{"formula": "ZrFe2Si2", "sg": "I4/mmm", "xc": "DFT-PBEsol", "magnetic moment per atom [Bohr magnetons per atom]": 0.00}